Simulation summary

HF-covered fluorinated anatase TiO$_2$(001) (4.7 terminal F and 3.1 adsorbed HF per nm²), A = 1.28 nm² per surface cell by r²SCAN+rVV10 (remark: a rebuilt layer, which a real surface needn't reach; from a provisional projection) → average F–Ti ICOHP of added F bonded to 2 Ti -3.43 eV, average F–Ti ICOBI of added F atoms coordinated to 2 Ti 0.40